First-principles data

According to DFT (PBE), AlIn5N6 (R3) (-3.6% biaxial strain in the (0001) plane, other dimensions held) has a mean electron effective mass of 0.06 m_e.